We ran DFT-r2SCAN on TiIr2In (I4/mmm) and found that its E_form is -0.67 eV per atom. We ran DFT (LDA) on beryllium cadmium selenide (BeCdSe2) (Pna2_1) (remark: doubtful: it includes the strain energy of another functional's geometry) and found that its E_form is -0.65 eV per atom. We ran DFT (LDA) on InGa3As2Sb2 (Cmm2) (remark: doubtful: it includes the strain energy of another functional's geometry) and found that its E_form is -0.15 eV per atom. When yttrium lutetium tungsten nitride (YLuW2N6) (C2/c) is calculated with SevenNet-l3i5 (machine-learned potential), the E_form is -1.05 eV per atom. When intermetallic Ni3InAl2 (P4/mmm) is calculated with DFT-r2SCAN, the E_form is -0.49 eV per atom. When intermetallic Mg8Ni5PdCu2 (P2/m) is calculated with DFT-r2SCAN, the E_form is -0.14 eV per atom. When zirconium titanium platinum silicide (ZrTiPt2Si2) (R3m) is calculated with PET-MAD-S 1.6 (machine-learned potential), the E_form is -1.07 eV per atom. We ran MACE-MPA-0 (machine-learned potential) on Sc5Sb2As2S (Imm2) and found that its E_form is -1.25 eV per atom. When NbW3S7Se (Cm) is calculated with rev-vdW-DF2, the E_form is -0.98 eV per atom. When intermetallic Ca3ZnAl3Sn2 (P-62m) is calculated with DFT (LDA) (remark: doubtful: it includes the strain energy of another functional's geometry), the E_form is -0.45 eV per atom. When HfZrAs2S2 (Imm2) is calculated with DFT-PBEsol, the E_form is -1.29 eV per atom. When trivanadium tetrasulfide (V3S4) (P6_3/m) is calculated with DFT-HSE06 (remark: doubtful: it includes the strain energy of another functional's geometry), the E_form is -1.16 eV per atom. When BiTeSe4 (P2/m) is calculated with rVV10, the E_form is -0.07 eV per atom. We ran DFT-PBEsol on InGa4As2Sb3 (R3m) and found that its E_form is -0.16 eV per atom. We ran DFT-r2SCAN on potassium gold gallium telluride (KAuGa2Te4) (I-4) and found that its E_form is -0.43 eV per atom. Experimentally, HgS (phase not stated) has a formation enthalpy of -58.16 kJ/mol (298 K). When mercury(II) sulfide (HgS) (Pmmn) is calculated with SCAN+rVV10 (remark: doubtful: it includes the strain energy of another functional's geometry), the E_form is -0.11 eV per atom.